Simulation summary

At the r2SCAN meta-GGA level, an O atom (bonded to 2 Ga and 1 Zn; 3.54 Å from the defect) at interstitial H (charge -1; as a hydroxyl; nearest metals Ga at 2.5 Å, Ga at 2.5 Å, Zn at 2.6 Å, Zn at 3.0 Å and In at 3.3 Å) in glassy InGaZnO4 (remark: such values missed their lab check; a learned potential made the glass; it may ionize in a larger cell; metals trap two of the electrons, and in HSE06 such forms are almost never as stable as charge +1; includes a lasting rearrangement of the glass) shows a ¹⁷O QCC (C_Q) of 5.60 MHz and an asymmetry ηQ of the quadrupole coupling tensor of 0.23.

At the r2SCAN meta-GGA level, an O atom (bonded to 4 In at 2.10 to 2.29 Å) in amorphous In-Ga-Zn oxide (In:Ga:Zn = 10:1:1) (defect-free, quenched sample 2) (remark: such values missed their lab check; a learned potential made the glass) shows a ¹⁷O QCC (C_Q) of -2.00 MHz and an asymmetry ηQ of the quadrupole coupling tensor of 0.71.

At the LAK on r2SCAN geometries level, an O atom (bonded to 1 In, 2 Ga and 1 Zn; 2.85 Å from the defect) at an O vacancy holding one H (charge -1; as H on metal; the missing O was bonded to 2 In and 1 Zn; nearest metals Zn at 1.8 Å, In at 2.1 Å, In at 2.3 Å, In at 3.3 Å and In at 3.4 Å) in amorphous In-Ga-Zn oxide (In:Ga:Zn = 2:1:3) (remark: such values missed their lab check; a learned potential made the glass; metals trap two of the electrons, and in HSE06 such forms are almost never as stable as charge +1; includes a lasting rearrangement of the glass) shows a ¹⁷O QCC (C_Q) of 3.80 MHz.

At the LAK on r2SCAN geometries level, an O atom (bonded to 3 Ga at 1.83 to 1.89 Å) in amorphous GaZnO_x (Ga/Zn = 2/1) (undefected host, quenched structure no. 2) (remark: such values missed their lab check; a learned potential made the glass) shows a ¹⁷O QCC (C_Q) of 4.80 MHz.

According to r2SCAN with semicore states, an O atom (bonded to 2 In and 1 Ga at 1.85 to 2.17 Å) in a-In–Ga–Zn–O with cation ratio In:Ga:Zn = 4:1:1 (undefected host, quenched structure no. 4) (remark: such values missed their lab check; a learned potential made the glass) has a ¹⁷O QCC (C_Q) of 5.10 MHz.

At the r2SCAN meta-GGA level, an O atom (bonded to 2 In and 2 Ga; 3.23 Å from the defect) at an O vacancy (charge 0; the missing O was bonded to 1 In and 3 Ga; nearest metals In at 1.8 Å, Ga at 1.9 Å, Ga at 2.3 Å, Ga at 2.3 Å and Ga at 3.2 Å) in amorphous In-Ga oxide (In:Ga = 1:2) (remark: such values missed their lab check; a learned potential made the glass) shows a ¹⁷O QCC (C_Q) of -2.47 MHz and an asymmetry ηQ of the quadrupole coupling tensor of 0.72.

According to HSE06 on r2SCAN geometries, an O atom (bonded to 1 In and 2 Ga; 3.60 Å from the defect) at interstitial H (charge +1; as a hydroxyl; nearest metals Ga at 2.5 Å, Ga at 2.7 Å, In at 2.7 Å, In at 2.7 Å and Ga at 2.8 Å) in amorphous InGaO_x (In/Ga = 1/1) (remark: such values missed their lab check; a learned potential made the glass) has a ¹⁷O QCC (C_Q) of 5.66 MHz.

At the LAK on r2SCAN geometries level, an O atom (bonded to 2 Ga and 1 Zn; 3.95 Å from the defect) at an O vacancy holding one H (charge +1; as H on metal; the missing O was bonded to 3 Ga; nearest metals Ga at 1.7 Å, Ga at 2.0 Å, Ga at 2.7 Å, Zn at 3.2 Å and Zn at 3.2 Å) in amorphous GaZnO_x (Ga/Zn = 1/1) (remark: such values missed their lab check; a learned potential made the glass; the sign means little, as η is near 1) shows a ¹⁷O QCC (C_Q) of 4.54 MHz.

At the LAK on r2SCAN geometries level, an O atom (neighbours Ga at 1.86 Å (which has 4 O), Ga at 1.99 Å (4 O), Zn at 2.00 Å (4 O), In at 2.38 Å (5 O); 2.38 Å from the defect) at an O vacancy holding one H (charge +1; as H on metal; the missing O was bonded to 2 In and 1 Ga; nearest metals Ga at 1.8 Å, In at 2.1 Å, In at 2.2 Å, Ga at 3.1 Å and Ga at 3.2 Å) in a-In–Ga–Zn–O with cation ratio In:Ga:Zn = 1:3:2 (remark: such values missed their lab check; a learned potential made the glass) shows a ¹⁷O QCC (C_Q) of -2.79 MHz and an asymmetry ηQ of the quadrupole coupling tensor of 0.50.

At the r2SCAN with semicore states level, an O atom (bonded to 3 Ga at 1.85 to 1.96 Å) (the lower in coupling of 2 such) in amorphous Ga2O3 (defect-free, quenched sample 2) (remark: such values missed their lab check; a learned potential made the glass; the sign means little, as η is near 1) shows a ¹⁷O QCC (C_Q) of 3.55 MHz.

At the LAK on r2SCAN geometries level, an O atom (bonded to 3 In and 1 Zn at 2.07 to 2.18 Å) in a-In–Ga–Zn–O with cation ratio In:Ga:Zn = 5:1:3 (undefected host, quenched structure no. 4) (remark: such values missed their lab check; a learned potential made the glass; the sign means little, as η is near 1) shows a ¹⁷O QCC (C_Q) of -2.03 MHz.

According to r2SCAN with semicore states, an O atom (bonded to 2 In, 1 Ga and 1 Zn at 1.87 to 2.26 Å) in a-In–Ga–Zn–O with cation ratio In:Ga:Zn = 2:1:2 (undefected host, quenched structure no. 3) (remark: such values missed their lab check; a learned potential made the glass) has a ¹⁷O QCC (C_Q) of 2.97 MHz.

According to r2SCAN meta-GGA, an O atom (bonded to 1 In and 3 Zn; 3.38 Å from the defect) at an O vacancy (charge 0; the missing O was bonded to 4 Zn; nearest metals Zn at 1.5 Å, Zn at 1.8 Å, Zn at 2.0 Å, Zn at 2.4 Å and Zn at 3.2 Å) in amorphous In-Zn oxide (In:Zn = 1:5) (remark: such values missed their lab check; a learned potential made the glass) has a ¹⁷O QCC (C_Q) of -2.30 MHz and an asymmetry ηQ of the quadrupole coupling tensor of 0.48.

According to HSE06 on r2SCAN geometries, an O atom (bonded to 3 In and 1 Zn; 2.81 Å from the defect) at an O vacancy holding one H (charge +1; as H on metal; the missing O was bonded to 4 In; nearest metals In at 2.1 Å, In at 2.3 Å, In at 2.3 Å, In at 2.5 Å and Ga at 3.5 Å) in a-In–Ga–Zn–O with cation ratio In:Ga:Zn = 3:1:2 (remark: such values missed their lab check; a learned potential made the glass) has a ¹⁷O QCC (C_Q) of 4.04 MHz.

At the LAK on r2SCAN geometries level, an O atom (bonded to 1 In and 2 Ga; 2.62 Å from the defect) at an O vacancy (charge +2; the missing O was bonded to 1 In and 2 Ga; nearest metals Ga at 2.1 Å, Ga at 2.3 Å, Ga at 2.5 Å, In at 2.9 Å and Ga at 2.9 Å) in a-In–Ga–Zn–O with cation ratio In:Ga:Zn = 1:4:1 (remark: such values missed their lab check; a learned potential made the glass) shows a ¹⁷O QCC (C_Q) of 4.59 MHz.

At the r2SCAN meta-GGA level, an O atom (bonded to 4 In at 2.16 to 2.22 Å) in amorphous In-Ga-Zn oxide (In:Ga:Zn = 2:1:1) (defect-free, quenched sample 3) (remark: such values missed their lab check; a learned potential made the glass) shows a ¹⁷O QCC (C_Q) of -1.22 MHz and an asymmetry ηQ of the quadrupole coupling tensor of 0.56.

According to HSE06 on r2SCAN geometries, an O atom (bonded to 4 In; to 3 In without the defect; 3.08 Å from the defect) at an O vacancy (charge 0; the missing O was bonded to 4 In; nearest metals In at 1.6 Å, In at 1.8 Å, In at 2.2 Å, In at 2.5 Å and In at 3.6 Å) in glassy In2O3 (remark: such values missed their lab check; a learned potential made the glass) has a ¹⁷O QCC (C_Q) of 3.13 MHz.

At the HSE06 on r2SCAN geometries level, an O atom (bonded to 1 In and 2 Zn at 1.89 to 2.02 Å) in amorphous In-Ga-Zn oxide (In:Ga:Zn = 4:2:3) (defect-free, quenched sample 1) (remark: such values missed their lab check; a learned potential made the glass) shows a ¹⁷O QCC (C_Q) of 4.94 MHz.

At the r2SCAN meta-GGA level, an O atom (bonded to 3 Ga at 1.80 to 1.96 Å) in a-In–Ga–Zn–O with cation ratio In:Ga:Zn = 3:2:1 (undefected host, quenched structure no. 2) (remark: such values missed their lab check; a learned potential made the glass) shows a ¹⁷O QCC (C_Q) of 4.52 MHz and an asymmetry ηQ of the quadrupole coupling tensor of 0.58.

According to HSE06 on r2SCAN geometries, an O atom (bonded to 1 In and 3 Zn; 1.85 Å from the defect) at interstitial H (charge -1; as a hydroxyl; nearest metals Zn at 2.2 Å, Zn at 2.4 Å, Zn at 2.4 Å, In at 2.6 Å and Zn at 2.7 Å) in amorphous InZnO_x (In/Zn = 1/3) (remark: such values missed their lab check; a learned potential made the glass; it may ionize in a larger cell; metals trap two of the electrons, and in HSE06 such forms are almost never as stable as charge +1; includes a lasting rearrangement of the glass) has a ¹⁷O QCC (C_Q) of 3.33 MHz.

According to LAK on r2SCAN geometries, an O atom (bonded to 1 Ga and 3 Zn; 3.40 Å from the defect) at interstitial H (charge -1; as a hydroxyl; nearest metals Zn at 2.3 Å, Zn at 2.4 Å, Ga at 2.6 Å, Ga at 2.6 Å and Ga at 2.9 Å) in amorphous GaZnO_x (Ga/Zn = 1/2) (remark: such values missed their lab check; a learned potential made the glass; metals trap two of the electrons, and in HSE06 such forms are almost never as stable as charge +1) has a ¹⁷O QCC (C_Q) of 1.92 MHz.

At the HSE06 on r2SCAN geometries level, an O atom (bonded to 1 In, 1 Ga and 1 Zn; 3.33 Å from the defect) at an O vacancy (charge 0; the missing O was bonded to 1 In and 2 Zn; nearest metals Zn at 1.6 Å, Zn at 1.7 Å, In at 1.9 Å, Zn at 3.0 Å and Zn at 3.0 Å) in a-In–Ga–Zn–O with cation ratio In:Ga:Zn = 1:3:6 (remark: such values missed their lab check; a learned potential made the glass) shows a ¹⁷O QCC (C_Q) of 5.36 MHz.

According to r2SCAN with semicore states, an O atom (bonded to 2 In and 1 Ga at 1.89 to 2.12 Å) in a-In–Ga–Zn–O with cation ratio In:Ga:Zn = 2:2:1 (undefected host, quenched structure no. 6) (remark: such values missed their lab check; a learned potential made the glass) has a ¹⁷O QCC (C_Q) of 5.58 MHz.

According to HSE06 on r2SCAN geometries, an O atom (bonded to 4 In; 3.11 Å from the defect) at interstitial H (charge -1; as a hydroxyl; nearest metals In at 2.6 Å, Zn at 2.7 Å, In at 2.8 Å, Zn at 2.8 Å and Zn at 2.9 Å) in amorphous InZnO_x (In/Zn = 1/2) (remark: such values missed their lab check; a learned potential made the glass; metals trap two of the electrons, and in HSE06 such forms are almost never as stable as charge +1; includes a lasting rearrangement of the glass) has a ¹⁷O QCC (C_Q) of -2.13 MHz.

According to HSE06 on r2SCAN geometries, an O atom (bonded to 2 In and 1 Ga; to 3 In and 1 Ga without the defect; 2.38 Å from the defect) at interstitial H (charge -1; as a hydroxyl; nearest metals Ga at 2.4 Å, Ga at 2.5 Å, In at 2.7 Å, Ga at 2.8 Å and In at 3.0 Å) in amorphous InGaO_x (In/Ga = 3/1) (remark: such values missed their lab check; a learned potential made the glass; it may ionize in a larger cell; metals trap two of the electrons, and in HSE06 such forms are almost never as stable as charge +1; includes a lasting rearrangement of the glass; the sign means little, as η is near 1) has a ¹⁷O QCC (C_Q) of 3.10 MHz.

At the LAK on r2SCAN geometries level, an O atom (bonded to 2 In and 1 Zn; 2.69 Å from the defect) at an O vacancy (charge +2; the missing O was bonded to 1 In, 1 Ga and 2 Zn; nearest metals Ga at 2.0 Å, Zn at 2.1 Å, Zn at 2.6 Å, In at 2.7 Å and Zn at 3.2 Å) in a-In–Ga–Zn–O with cation ratio In:Ga:Zn = 1:1:4 (remark: such values missed their lab check; a learned potential made the glass; includes a lasting rearrangement of the glass) shows a ¹⁷O QCC (C_Q) of 4.36 MHz.

At the LAK on r2SCAN geometries level, an O atom (bonded to 4 In; 2.73 Å from the defect) at interstitial H (charge -1; as H on metal; nearest metals In at 1.9 Å, In at 2.3 Å, Zn at 2.6 Å, Zn at 2.9 Å and In at 3.2 Å) in amorphous In-Zn oxide (In:Zn = 5:1) (remark: such values missed their lab check; a learned potential made the glass; usually not the lowest form at this charge) shows a ¹⁷O QCC (C_Q) of -1.72 MHz.

At the r2SCAN meta-GGA level, an O atom (bonded to 5 Zn; 2.91 Å from the defect) at an O vacancy (charge +2; the missing O was bonded to 4 Zn; nearest metals Zn at 2.1 Å, Zn at 2.3 Å, Zn at 2.3 Å, Zn at 2.4 Å and Zn at 2.9 Å) in amorphous GaZnO_x (Ga/Zn = 1/5) (remark: such values missed their lab check; a learned potential made the glass) shows a ¹⁷O QCC (C_Q) of 2.51 MHz and an asymmetry ηQ of the quadrupole coupling tensor of 0.84.

According to r2SCAN meta-GGA, an O atom (of a hydroxyl; neighbours Ga at 1.90 Å (which has 4 O), Ga at 1.97 Å (5 O); H at 0.971 Å; 0.97 Å from the defect) at interstitial H (charge +1; as a hydroxyl; nearest metals Ga at 2.4 Å, Ga at 2.4 Å, Zn at 2.4 Å, Ga at 2.7 Å and Zn at 2.8 Å) in a-In–Ga–Zn–O with cation ratio In:Ga:Zn = 1:2:1 (remark: such values missed their lab check; a learned potential made the glass; the sign means little, as η is near 1) has a ¹⁷O QCC (C_Q) of -6.40 MHz and an asymmetry ηQ of the quadrupole coupling tensor of 0.92.

According to HSE06 on r2SCAN geometries, an O atom (bonded to 2 In and 2 Zn; 3.62 Å from the defect) at an O vacancy holding two H (charge +2; as one H on metal and a hydroxyl; the missing O was bonded to 4 In; nearest metals In at 1.9 Å, In at 2.2 Å, In at 2.3 Å, In at 2.3 Å and Zn at 3.5 Å) in amorphous InZnO_x (In/Zn = 1/1) (remark: such values missed their lab check; a learned potential made the glass) has a ¹⁷O QCC (C_Q) of -4.73 MHz.